| compound | symmetry | method | remark | ΔH_mix from the Cmce end members P and As [meV/atom] |
|---|---|---|---|---|
| As7P | #1 | PET-OMat-S (machine-learned potential) | doubtful: it includes the strain energy of another functional's geometry | 14.46 |